Formula & Symmetry & Case & Functional & Remark & Result \\
\hline
RhCd₂ & P4/mmm, tetragonal & -0.8% biaxial strain in the (001) plane & MACE-MPA-0 (machine-learned potential) & - & energy relative to the unstrained cell 0.830 meV/atom; mean in-plane stress, positive in tension -0.771 GPa \\
GaAlN2 & P3m1 & +1.5% biaxial strain in the (0001) plane & GGA-PBEsol & - & energy relative to the unstrained cell 6.500 meV/atom; mean in-plane stress, positive in tension 6.329 GPa \\
ordered In₀.₄Ga₀.₆N & R3m, rhombohedral & +1.5% shear strain between [1-100] and [11-20] & PET-MAD-S 1.6 (machine-learned potential) & - & energy relative to the unstrained cell 0.832 meV/atom; shear stress 1.354 GPa \\
IrAl₅Cu & P6̄m2, hexagonal & +1.5% biaxial strain in the (0001) plane & GGA-PBE & doubtful & energy relative to the unstrained cell 2.782 meV/atom \\
ordered GaTe₀.₅Se₀.₅ & - & 2D form, +2% uniaxial strain along a shortest lattice vector & GGA-PBE & - & energy relative to the unstrained cell 2.227 meV/atom; uniaxial stress, positive in tension 1.097 N/m \\
Cu₄In₃GaO₈ & P3̄m1, trigonal & +0.75% biaxial strain in the (0001) plane & MACE-MPA-0 (machine-learned potential) & - & energy relative to the unstrained cell 0.863 meV/atom; mean in-plane stress, positive in tension 1.327 GPa \\
cubic perovskite lead metastannate & - & -1% uniaxial strain along [001] & CHGNet 0.3.0 (machine-learned potential) & - & energy relative to the unstrained cell 0.848 meV/atom; uniaxial stress, positive in tension -1.931 GPa \\
ordered Sn₀.₅Ge₀.₅O & P4/nmm, tetragonal & +4.5% biaxial strain in the (001) plane, other dimensions held & LDA & - & energy relative to the unstrained cell 40.14 meV/atom; mean in-plane stress, positive in tension 8.559 GPa \\
InGa₂AlP₄ & Pm, monoclinic & +1.5% biaxial strain in the (010) plane, other dimensions held & GGA-PBE & - & energy relative to the unstrained cell 5.164 meV/atom; mean in-plane stress, positive in tension 2.513 GPa \\
ordered Sb₂Se₁.₅Te₁.₅ & - & 2D form, +1.5% biaxial strain in its plane & CHGNet 0.3.0 (machine-learned potential) & - & energy relative to the unstrained cell 1.472 meV/atom; mean in-plane stress, positive in tension 0.221 N/m \\
CoAgCu & P3m1, trigonal & -4.5% biaxial strain in the (0001) plane, other dimensions held & EAM (force field) & - & energy relative to the unstrained cell 58.18 meV/atom; mean in-plane stress, positive in tension -16.78 GPa \\
MgVAsO6 & Cm & +1.5% uniaxial strain along [001], other dimensions held & r²SCAN & - & energy relative to the unstrained cell 0.912 meV/atom; uniaxial stress, positive in tension 2.012 GPa \\
Au₃AgSn₄ & R3, rhombohedral & +1% biaxial strain in the (0001) plane & PET-OMAD-S (machine-learned potential) & - & energy relative to the unstrained cell 1.127 meV/atom; mean in-plane stress, positive in tension 0.797 GPa \\
3C-SiC & F-43m & -3% uniaxial strain along [110] & r²SCAN & - & energy relative to the unstrained cell 15.44 meV/atom; uniaxial stress, positive in tension -15.80 GPa \\
heptascandium decachloride (Sc₇Cl₁₀) & C2/m, monoclinic & -1.5% biaxial strain in the (001) plane & SevenNet-l3i5 (machine-learned potential) & - & energy relative to the unstrained cell 1.586 meV/atom; mean in-plane stress, positive in tension -0.648 GPa \\
BaSrTi2O6 & Pm & +2.25% uniaxial strain along [010], other dimensions held & rigid-ion Morse (force field) & doubtful & energy relative to the unstrained cell 4.314 meV/atom; uniaxial stress, positive in tension 4.754 GPa \\